DFT results

Si(100)-(2×1), with one H on each dimer atom, after adsorbing 2.5 HF per nm², 1.18 nm² cell; HSE06//r²SCAN+rVV10 (remark: a rebuilt layer, which a real surface needn't reach; r2SCAN+rVV10 missed its lab check on level shifts); valence band maximum of the slab's upper half relative to vacuum -5.91 eV; E_CBM − E_vac for the slab's top half -3.88 eV
GaN(10-10) with one NH2 on each top Ga and one H on each top N, after 1.0 NH2 per nm² are replaced by Cl, 0.99 nm² surface cell; HSE06//r²SCAN+rVV10; valence band maximum of the slab's upper half relative to vacuum -6.32 eV; E_CBM − E_vac for the slab's top half -2.55 eV
initially clean β-Si3N4(10-10) with 2.3 N/nm² replaced by Br (3 Br per N), 1.32 nm² surface cell; HSE06//r²SCAN+rVV10 (remark: a rebuilt layer, which a real surface needn't reach); valence band maximum of the slab's upper half relative to vacuum -6.00 eV; E_CBM − E_vac for the slab's top half -2.16 eV
Ge(111), with one H on each top Ge atom, after adsorbing 0.8 HCl per nm², 1.25 nm² cell; HSE06//r²SCAN+rVV10 (remark: a rebuilt layer, which a real surface needn't reach; r2SCAN+rVV10 missed its lab check on level shifts); valence band maximum of the slab's upper half relative to vacuum -5.26 eV; E_CBM − E_vac for the slab's top half -4.06 eV